Computed values

With LDA, we obtain for Ir2Mg2Si [C2/m] a density of states within about 0.4 eV of the Fermi level of 0.435 states/eV per atom.
Calculations on a neutral interstitial H atom in Au5Pt4 [I4/mmm] (supercell size: 27 atoms) with SG4 yield a density of states within about 0.4 eV of the Fermi level of 0.725 states/eV per atom.
With r2SCAN, we obtain for a neutral interstitial C atom in ZnTi4N2 [Cmcm] (supercell size: 42 atoms) a density of states within about 0.4 eV of the Fermi level of 0.421 states/eV per atom.
Calculations on a neutral interstitial O atom in Sc2GeTe [R-3m] (supercell size: 28 atoms) with r2SCAN-L yield a density of states within about 0.4 eV of the Fermi level of 0.192 states/eV per atom.
With r2SCAN, we obtain for substitutional Zn on the Ag site (13-fold site) in SnAg2 [P-62m] (1 in every 18 substituted) a density of states within about 0.4 eV of the Fermi level of 0.301 states/eV per atom.
With mBEEF, we obtain for TaZr3Se8 [R-3m] a density of states within about 0.4 eV of the Fermi level of 0.310 states/eV per atom.
Calculations on Sc3SbTe2 [C2/c] with PBEsol yield a density of states within about 0.4 eV of the Fermi level of 0.607 states/eV per atom.
With r2SCAN+SOC, we obtain for a neutral Sc vacancy in YSc2Cu [Cmcm] (32-atom cell) a density of states within about 0.4 eV of the Fermi level of 1.070 states/eV per atom.
With OFR2, we obtain for a neutral Np vacancy in NpB2 [P6/mmm] (24-atom cell) a density of states within about 0.4 eV of the Fermi level of 0.884 states/eV per atom, a spin polarisation near the Fermi level of 0.67 %, a net spin moment of the cell of 1.162 μB and a largest spin moment on one atom of 1.920 μB.
Calculations on substitutional Al on the In site (12-fold site) in In5AgY [P4/mmm] (with 10% aluminum) with r2SCAN+rVV10 yield a density of states within about 0.4 eV of the Fermi level of 0.370 states/eV per atom.
Calculations on substitutional Cu on the Ru site in RuVTa6 [I4/mmm] (1 in every 4 substituted) with HSE06 yield a density of states within about 0.4 eV of the Fermi level of 0.776 states/eV per atom.
With r2SCAN, we obtain for FeMn3Sc2 [P63/mmc] a density of states within about 0.4 eV of the Fermi level of 0.905 states/eV per atom, a spin polarisation near the Fermi level of 0.68 % and a largest spin moment on one atom of 2.039 μB.
With HSE06, we obtain for Ti2ZrHfC2N2 [C2/m] a density of states within about 0.4 eV of the Fermi level of 0.264 states/eV per atom.
With PBEsol, we obtain for substitutional Ga on the Al site in AlCu3Ag4 [P3m1] (1 in every 4 substituted) a density of states within about 0.4 eV of the Fermi level of 0.283 states/eV per atom.
With HSE06, we obtain for a neutral C vacancy (site 1 of 2) in W4Mo2C3 [Cm] (27-atom cell) a density of states within about 0.4 eV of the Fermi level of 0.412 states/eV per atom.
Calculations on Ga2Ti4CN [P-3m1] with HSEsol yield a density of states within about 0.4 eV of the Fermi level of 0.297 states/eV per atom.
Calculations on a neutral Mg-on-Ru antisite in MgTaRu2 [Fm-3m] (32-atom cell) with TASK yield a density of states within about 0.4 eV of the Fermi level of 0.523 states/eV per atom.
With SOGGA11, we obtain for substitutional W on the Fe site (4-fold site) in Fe3O4 [Fd-3m] (1 in every 12 substituted) a density of states within about 0.4 eV of the Fermi level of 0.763 states/eV per atom, a spin polarisation near the Fermi level of -42.76 %, a net spin moment of the cell of 47.5 μB and a largest spin moment on one atom of 3.838 μB.
With r2SCAN, we obtain for a neutral Sc interstitial in Sc4Sn3 [I-43d] (28-atom cell) a density of states within about 0.4 eV of the Fermi level of 0.705 states/eV per atom.
With r2SCAN+SOC, we obtain for Ti3Zr2Si4 [P21/c] a density of states within about 0.4 eV of the Fermi level of 0.588 states/eV per atom.
With PBEsol, we obtain for FeMo2CrTa2 [C2/m] a density of states within about 0.4 eV of the Fermi level of 1.118 states/eV per atom, a spin polarisation near the Fermi level of 7.59 %, a largest spin moment on one atom of 1.450 μB and an energy of mixing from Ta2Cr3Fe and Ta2Mo3Fe in the R-3m structure of 14.99 meV/atom.
With rev-vdW-DF2, we obtain for Zn6CoIr [Pmm2] a density of states within about 0.4 eV of the Fermi level of 0.433 states/eV per atom.
With rSCAN, we obtain for Fe2ScSiC [Cmcm] a density of states within about 0.4 eV of the Fermi level of 0.785 states/eV per atom.
Calculations on a neutral Pt vacancy (site 1 of 4) in Pt9Cu2In [P4/mmm] (24-atom cell) with PBEsol yield a density of states within about 0.4 eV of the Fermi level of 0.842 states/eV per atom.
Calculations on Zn6Au6Ca [C2/m] with PBEsol yield a density of states within about 0.4 eV of the Fermi level of 0.286 states/eV per atom.
With HSE06, we obtain for a neutral Sb vacancy defect in Ge2SbS3 [P-1] (supercell size: 36 atoms) a density of states within about 0.4 eV of the Fermi level of 0.167 states/eV per atom.
With r2SCAN, we obtain for In3PtPd2U3 [P-6] a density of states within about 0.4 eV of the Fermi level of 1.088 states/eV per atom, a spin polarisation near the Fermi level of 52.01 % and a largest spin moment on one atom of 2.518 μB.
Calculations on EuTa2O6 [P4/mmm] with PBEsol+SOC yield a density of states within about 0.4 eV of the Fermi level of 0.776 states/eV per atom, a largest spin moment on one atom of 6.426 μB and a largest orbital moment on one atom, in size of 0.519 μB.
Calculations on Pd substituting for Cu (site 3 of 3) in Sr2Cu4Ga3Sn [P-4m2] (25% Pd) with BEEF-vdW yield a density of states within about 0.4 eV of the Fermi level of 0.473 states/eV per atom.
With r2SCAN, we obtain for substitutional Ni on the Ge site in inverse Heusler CoMn2Ge (1 in every 8 substituted) (remark: doubtful: the average over energy may be far from the value at the Fermi level itself, and can even change the other way) a density of states within about 0.4 eV of the Fermi level of 0.420 states/eV per atom and a spin polarisation near the Fermi level of -0.03 %.
With BEEF-vdW, we obtain for substitutional Pd on the Ag site (next to 10 Ag and 2 Pt) in Ag8Pt [I4/mmm] (1 in every 24 substituted) a density of states within about 0.4 eV of the Fermi level of 0.272 states/eV per atom.
With vdW-DF3-opt1, we obtain for InLa5Te4 [I4/m] a density of states within about 0.4 eV of the Fermi level of 0.538 states/eV per atom.